Q: What does B3LYP-D4/C-PCM with no outer waters give for [FeI(H2O)5]⁺ in aqueous solution (octahedron, 2S+1 = 5)?
A: The bond distance R(Fe–I) is 2.817 Å, the distance from Fe to the nearest coordinated water oxygen is 2.150 Å and the longest Fe–O(aqua) distance is 2.186 Å.